DFT results

| crystal | space group | case | method | result |
|---|---|---|---|---|
| CaNi4P2 | #136 | (211)-oriented surface, treated as non-magnetic | DFT (r2SCAN) | γ_surf 1.41 J/m² |
| Y3HgSe2 | #71 | - | Eliashberg theory (on r2SCAN's linear response, with PBEsol's spin-orbit correction) | Sommerfeld coefficient γ (r2SCAN, SOC-corrected where applicable) 7.04 mJ/(mol K²); anisotropic Eliashberg Tc with the r2SCAN functional (incl. SOC correction, if any) 0.0 K; λ_e-ph 0.26; r2SCAN superconducting transition temperature from isotropic Eliashberg theory including any spin-orbit correction 0.0 K; electron–phonon coupling constant times mean square phonon energy (r2SCAN, including any spin–orbit correction) 54 meV²; Allen-Dynes logarithmic average frequency ω_ln (r2SCAN, any SOC correction included) 11.8 meV |
| KSrYWO6 | #216 | - | TASK | calculated offset of the lowest direct gap above the band gap from the TASK meta-GGA 0.03 eV |
| Sc3CoSi2 | Pnma | - | DFT (r2SCAN) | ΔE_f -0.70 eV/atom |
| Ir3S8 | #148 | - | DFT-PBEsol | ω_log 20.7 meV; clean-limit London penetration depth 140 nm; ξ_0 (clean limit) 71 nm; superconducting gap anisotropy on the Fermi surface 72 %; twice the first moment of the Eliashberg function α²F(ω) 396 meV² |
| MgZnSe2 | P-4m2 | - | DFT (r2SCAN) | Fröhlich α_e 0.561; binding energy of the large electron polaron 19.7 meV; phonon-renormalised electron mass (Fröhlich polaron) 0.189 m₀; Fröhlich polaron coupling constant α_h of valence-band holes 1.35; large-polaron binding energy E_p (holes) 47.6 meV; effective mass of the large hole polaron 1.295 m₀ |
| CaYO(BO3) | #62 | (210)-oriented surface | DFT (r2SCAN) | γ_surf 0.74 J/m² |
| ZrTi2Sb | #131 | - | DFT (r2SCAN) | density ρ 6.61 g/cc; formation energy with respect to competing phases 166 meV atom⁻¹; cohesion energy 4.81 eV/atom; total DOS at the Fermi energy 1.11 per eV per atom |